LAK predicts that Nb₂CP MAX phase has a mean atomic volume of 14.0 Å³/atom.